| Crystal | Symmetry | Case | observed | Functional | Remark | Result |
|---|---|---|---|---|---|---|
| KRbSrCd2S4 | Cm, no. 8 | - | - | DFT (r2SCAN) | - | εs 10.2 |
| CdSiAs2 | P-4m2 | - | CdSiAs2 (I-42d): formation enthalpy -0.193 eV/atom | DFT-PBEsol | - | formation energy 0.00 eV per atom |
| Ru4AlSn3 | Im-3m, no. 229 | - | - | DFT-PBEsol | - | formation energy -0.24 eV per atom |
| Na4BaAs2 | R-3m | - | - | PET-MAD-S 1.6 (machine-learned potential) | - | lowest optical phonon frequency at Γ (imaginary shown as negative) 64.35 1/cm |
| Hg3ZnSe2STe | Cm | - | - | PET-OMAD-S (machine-learned potential) | - | frequency of the highest optical mode at Γ in the computed cell 268.3 1/cm; mixing enthalpy with respect to R3m Hg3ZnS3Te and R3m Hg3ZnSe3Te 1.707 meV atom⁻¹ |
| Ta6W4CuRh | I4/mmm, no. 139 | - | - | SOGGA11 | - | DOS within ~0.4 eV of EF 0.749 states/eV per atom |
| WHfSi2 | Imm2, no. 44 | - | - | SevenNet-l3i5 (machine-learned potential) | - | volume 16.4 Å³/atom |
| Ga3VO7 | R3m, no. 160 | +2% (11-20) biaxial strain, out-of-plane dimension fixed | - | DFT (r2SCAN) | - | ΔE vs. the undeformed cell 10.21 meV atom⁻¹; ⟨σ∥⟩ (tension positive) 6.639 GPa |
| LaAlSe2 | P21, no. 4 | - | - | DFT-PBEsol | - | Hill-averaged shear modulus GH 38.25 GPa; E_VRH 92.76 GPa; VRH Poisson's ratio 0.212; polycrystalline longitudinal elastic wave velocity vl 4.308 km/s; polycrystalline transverse sound velocity 2.603 km/s |
| Sn2Se3 (tin sesquiselenide) | C2/m, no. 12 | - | - | optPBE-vdW | - | DOS within ~0.4 eV of EF 0.503 states/eV per atom |
| Rb2CaMgBi2 | P-4m2, no. 115 | - | - | DFT (r2SCAN) | doubtful | mean electronic dielectric constant ε∞ 7.103; n_avg (long-wavelength limit, mean over directions) 2.665 |
| Zr3TeSe5 | P31m, no. 157 | - | - | HSE06+D3(BJ) | - | calculated Eg^dir 1.308 eV |
| hexagonal La2O3 | P-3m1 | +3.6% shear strain between [0001] and [11-20] | - | vdW-DF3-opt2 | - | ΔE vs. the undeformed cell 4.251 meV atom⁻¹; shear stress 2.311 GPa |
| TlAlS2 | I-4m2, no. 119 | - | - | rSCAN | - | calculated band gap Eg 1.83 eV |
| Hf2Ti2CN | Pm, no. 6 | - | - | PET-OMat-S (machine-learned potential) | - | Hill-averaged shear modulus GH 112.8 GPa; E_VRH 279.0 GPa; VRH Poisson's ratio 0.236; polycrystalline longitudinal elastic wave velocity vl 5.958 km/s; polycrystalline transverse sound velocity 3.501 km/s; ΘD (elastic) 475.0 K |
| Pt2B | P63/mmc, no. 194 | - | - | rev-vdW-DF2 | - | volume 12.8 Å³/atom |
| YScPdAg | Amm2 | - | - | PET-OMat-S (machine-learned potential) | without LO-TO splitting | maximum zone-center phonon frequency (no LO-TO splitting) 202 1/cm |
| CsNaCdO2 | C2/m, no. 12 | - | - | DFT (LDA) | - | formation energy -1.32 eV per atom |
| XeF2 (xenon(II) fluoride) | I4/mmm, no. 139 | at 6 gigapascals | - | vdW-DF3-opt1 | - | volume 16.7 Å³/atom |
| InAl5P4As2 | P3m1, no. 156 | - | - | PBEsol+D3(BJ) | doubtful: it includes the strain energy of another functional's geometry | formation energy -0.38 eV per atom |
| BeMgSe2 | P-4m2, no. 115 | - | - | DFT-PBEsol | - | elastic tensor component C13 48.37 GPa; elastic tensor component C33 100.5 GPa; elastic tensor component C44 28.40 GPa; VRH Poisson's ratio 0.317; polycrystalline longitudinal elastic wave velocity vl 5.029 km/s; polycrystalline transverse sound velocity 2.602 km/s |
| YHBr2 | P63/mmc, no. 194 | - | - | HSE06+D3 | - | volume 22.6 Å³/atom |
| ZrTi3S8 | R-3m | - | - | hybrid DFT (HSE06) | doubtful: it includes the strain energy of another functional's geometry | mixing enthalpy with respect to Fd-3m TiS2 and Fd-3m ZrS2 9.847 meV atom⁻¹ |
| InAl5As4Sb2 | P3m1 | - | - | PET-OMAD-S (machine-learned potential) | - | formation energy -0.26 eV per atom |
| ordered Ac2NOBr0.5Cl0.5 | C222, no. 21 | - | - | DFT (r2SCAN) | - | volume 24.7 Å³/atom |
| NbRhGe | F-43m, no. 216 | - | - | hybrid DFT (HSE06) | - | calculated band gap Eg 1.37 eV |
| Ba5In | P4/mmm, no. 123 | +2.4% equibiaxial strain in (100) | - | MACE-MPA-0 (machine-learned potential) | - | ΔE vs. the undeformed cell 4.513 meV atom⁻¹; ⟨σ∥⟩ (tension positive) 0.538 GPa |
| La4GePTe2 | P2/m, no. 10 | - | - | WC | - | volume 30.7 Å³/atom |
| ScYAl2N4 | P2/m | - | - | TM | - | volume 10.6 Å³/atom |
| HfPd2Ag | I4/mmm | - | - | DFT (r2SCAN) | - | formation energy -0.59 eV per atom |
| Ca4As2HI | R-3m, no. 166 | - | - | PBEsol+D3 | - | elastic tensor component C13 29.76 GPa; elastic tensor component C33 31.48 GPa; elastic tensor component C44 31.56 GPa; VRH Poisson's ratio 0.274; polycrystalline longitudinal elastic wave velocity vl 4.026 km/s; polycrystalline transverse sound velocity 2.245 km/s |
| Ni3Si (trinickel silicide) | Pm-3m, no. 221 | - | - | PBEsol+DMFT | - | maximum long-time d-shell magnetic moment in the paramagnetic phase 0.074 μ_B; max. d-shell μ_inst 1.002 μ_B; quasi-particle mass in units of the bare band mass 1.479 |